Calculated properties

| Compound | Symmetry | Method | Remark | Energy of mixing from ZnHfO3 and ZnSnO3 in the Pnma structure [meV/atom] |
|---|---|---|---|---|
| Zn₂HfSnO₆ | P2₁/c | DFT (r2SCAN) | doubtful: the cell and its end members may not have kept one structure | 0.303 |